Computed values

formula  space group  system  theory  remark  result
C4H9Cl2F3O3PSSb  P21/c  -  HSE06+D3(BJ)  doubtful: the cell isn't fully relaxed  computed band gap 5.23 eV
TiPdGe  Pnma  -1.5% biaxial strain in the (100) plane, other dimensions held  MACE-MPA-0 (machine-learned potential)  -  strain-induced change in total energy 8.574 meV per atom; average in-plane stress (σ_xx + σ_yy)/2 (tensile > 0) -6.113 GPa
HgIn4P4S  R3m, #160  -  DFT (PBEsol)  -  conduction-band effective mass 0.04 m_0
BaPdO3  P63mc  -  MACE-MPA-0 (machine-learned potential)  -  ΔH_f -1.57 eV/atom